Simulation summary

At the LDA level, W4TiC5 (space group Amm2) shows a mean density of states in a window of roughly ±0.2 eV centred on E_F of 0.540 states/eV per atom.

At the HSE06 level, BiTe (space group Fm-3m, #225) shows a computed electronic band gap of 0.00 eV.

At the r2SCAN level, ZrSb2 (space group I4/mcm, #140) shows a formation energy from the elements of -0.61 eV atom⁻¹.

According to PET-OMat-S (machine-learned potential), Nb6VPt (space group Pm-3) has a modulus of rigidity (Hill average) of 68.92 GPa, a Young's modulus E in the Hill approximation of 183.3 GPa, an elastic stiffness coefficient c11 of 321.1 GPa, an elastic stiffness coefficient c12 of 108.5 GPa, an elastic stiffness coefficient c44 of 51.20 GPa and a Poisson's ratio (Voigt–Reuss–Hill average) of 0.330.

According to HSE06, Pd7Li (space group Fm-3m) has a minimum optical phonon frequency ω_min at the Γ point (imaginary modes negative) of 94.57 1/cm.

According to HSE06+D3(BJ), Bi4Se2S (space group R-3m) (at 4.5 GPa) has a mean density of states in a window of roughly ±0.2 eV centred on E_F of 0.060 states/eV per atom.

According to PBEsol, Sc3AgAl3Ge2 (space group P-62m) has a minimum optical phonon frequency ω_min at the Γ point (imaginary modes negative) of 104.2 1/cm, an ab-plane electron-phonon resistivity at 300 K of 48.16 uOhm cm, a ρ_c (phonon-limited, 300 K) of 97.56 uOhm cm, an electron-phonon coupling constant λ of 0.507 and a 300 K electron mean free path of 3.749 nm.

According to HISS, Mn2CoSi (space group F-43m) (on the lattice of Mn2RuSi) has a computed electronic band gap of 0.00 eV.

According to PBEsol, TaTi5C3N3 (space group P4mm, #99) has a ρ(300 K) of 20.9 uOhm cm.

At the r2SCAN level, Co5Al4Ge (space group P4/mmm, #123) (uniaxial strain ∥ [001]: -0.5%) shows a lattice parameter a of 2.854 Å, a length of lattice vector c of 14.03 Å, a D_calc of 6.904 g/cm^3, an average distance from each atom to its closest neighbor of 2.446 Å, a shortest Co nearest-neighbour distance of 2.435 Å and a longest Co bond length in the first coordination shell of 2.859 Å.

At the PBEsol level, γ-SrRh2As2 (uniaxial strain ∥ [001]: +2.4%) shows an atomic volume of 19.5 Å³/atom.

At the MS2 level, BaMg2Cu2 (space group I4/mmm, #139) (remark: doubtful: it includes the strain energy of another functional's geometry) shows a formation energy from the elements of 0.01 eV atom⁻¹.